Calculations on layered hexagonal ZnO doped with 4.17 cat% Be, held flat (stress-free, one quasi-random Zn46Be2O48 cell) with DFT-LDA (remark: not checked against measurements) yield a relative energy with respect to the wurtzite phase of 143.8 meV per formula unit.

With HSE06 on r2SCAN+rVV10 geometries, we obtain for zinc blende GaN with Be on 4.17% of the cation sites and O on 4.17% of the anion sites (stress-free, one quasi-random Ga46Be2N46O2 cell) (remark: not checked against measurements) a relative energy with respect to the wurtzite phase of 19.4 meV per formula unit.

Calculations on rock salt AlN with compensating vacancies on 4.17% of the cation sites and compensating vacancies on 4.17% of the N sites (stress-free, Al46N46 cell) with r2SCAN+rVV10 (remark: this method missed its lab check) yield a relative energy with respect to the wurtzite phase of 237.4 meV per formula unit.

Calculations on NaCl-type GaN with Sc substituting 16.7% of the cations (stress-free, one quasi-random Ga40Sc8N48 cell) with r2SCAN+rVV10 (remark: this method missed its lab check) yield a relative energy with respect to the wurtzite phase of 599.8 meV per formula unit.